amorphous SiO2 surface model (OH coverage = 4.1 nm⁻²), band of the antisymmetric Si-O stretch of O bonded to two Si (mixed with the rock of CH3 bonded to N; antisymmetric N-C stretch of CH3 bonded to N; one mode per cell) at the reacting site after the step O-H* + SiMe2(NMe2)2 → O-SiMe(NMe2)2* + CH4, cell covering 1.5 square nanometres by rev-vdW-DF2 (remark: such values missed their lab check in r2SCAN+rVV10; one small patch, and a learned potential made the glass; the product may have lower forms) => harmonic wavenumber 1122 cm-1